First-principles data

one Ne atom on free-standing monolayer 1H-MoS2 with O in place of one S of the upper face; r²SCAN+rVV10 (remark: r2SCAN+rVV10 missed its lab check on the few such cases measured; bonds of the sheet break open; new bonds form within the sheet; assumes that the spin changes freely); barrier to pass through the sheet from its physisorption well on the upper side: 8.51 eV